Calculated properties

Q: What does r2SCAN+rVV10 give for NaNbO₇Se₂ (No. 36)?
A: The heat of formation is -1.73 eV atom⁻¹.

Q: What does r²SCAN give for Mn₃TcSb₂ (No. 115)?
A: The heat of formation is -0.16 eV atom⁻¹.